Crystal, Space group, Case, Method, Remark, Result
monoclinic TaMg₂N₃, C2/m, -, r²SCAN+D3(BJ)-ATM, -, cell volume per atom 10.3 Å³ per atom
rocksalt germanium carbide, Fm3̄m, -, GFN1-xTB (tight binding), -, electronic DOS in a window of about ±0.2 eV centered on the Fermi energy 0.478 states/eV per atom; average Fermi velocity 5.483 10⁵ m/s; relative energy E_rel (reference: R3m structure) 959.5 meV atom⁻¹
27R-carborundum, R3m, +3% axial strain in the [11̄00] direction, MACE-MPA-0 (machine-learned potential), -, E(ε) − E(0) 12.15 meV atom⁻¹; applied uniaxial stress (σ > 0 for tension) 12.35 GPa
tetragonal Zn₂PtCa, P4/mmm, -, HSE06, -, cell volume per atom 18.5 Å³ per atom
SrCu3O4, P4/mmm, -, PBEsol+SOC, -, electronic DOS in a window of about ±0.4 eV centered on the Fermi energy 0.341 states/eV per atom; largest local spin magnetic moment μ_spin 0.347 μB; magnitude of the largest atomic orbital magnetic moment 0.055 μB
hexagonal Nb₃AsP₂, P6̄m2, -, LDA, -, electronic DOS in a window of about ±0.2 eV centered on the Fermi energy 0.281 states/eV per atom
cubic AgZnPtSb, F4̄3m, -, PBEsol, -, E_f 0.04 eV atom⁻¹
TaRuIrAl, Pmmm, -, PET-OMat-S (machine-learned potential), -, cell volume per atom 15.1 Å³ per atom
Cs2HgGeSe4, I-42m, -, PET-OMAD-S (machine-learned potential), -, incompressibility 20 GPa
rhombohedral Al₂B₅N₆P, R3m, +3% biaxial strain parallel to (0001), PET-OMat-S (machine-learned potential), -, min. optical phonon freq. at Γ (imag. as negative) 113.7 1/cm
orthorhombic TaAl₂LiO₆, Pnnm, -, vdW-DF, doubtful: it includes the strain energy of another functional's geometry, E_f -2.91 eV atom⁻¹
RbCsTe, P4/nmm, -, HSE06, -, calculated electronic band gap 2.34 eV